DFT results

At the r2SCAN level, Zr2Ti2SbAs [I4mm] (remark: metallic, and in good metals electrons carry most of the heat) shows a B/G ratio of 2.09, a P-wave velocity V_P of 5.62 km/s, a sound velocity v_T (shear mode) of 3.04 km/s, an average sound velocity of 3.39 km/s, a Θ_D of 377 K and a minimum lattice thermal conductivity of 0.91 W/m·K. According to r2SCAN, Ca2Rh4Ge3Sb [P-4m2] (remark: metallic, and in good metals electrons carry most of the heat) has a B/G ratio of 3.26, a P-wave velocity V_P of 4.83 km/s, a sound velocity v_T (shear mode) of 2.25 km/s, an average sound velocity of 2.54 km/s, a Θ_D of 285 K and a minimum lattice thermal conductivity of 0.74 W/m·K. At the r2SCAN+rVV10 level, PbMo2O5(SeO3)2 [P-1] shows a B/G ratio of 1.74, a P-wave velocity V_P of 3.76 km/s, a sound velocity v_T (shear mode) of 2.15 km/s, an average sound velocity of 2.39 km/s, a Θ_D of 291 K and a minimum lattice thermal conductivity of 0.75 W/m·K. At the r2SCAN level, TiCo6Ga [P4/mmm] (remark: metallic, and in good metals electrons carry most of the heat) shows a B/G ratio of 2.56, a P-wave velocity V_P of 5.76 km/s, a sound velocity v_T (shear mode) of 2.92 km/s, an average sound velocity of 3.27 km/s, a Θ_D of 431 K and a minimum lattice thermal conductivity of 1.3 W/m·K.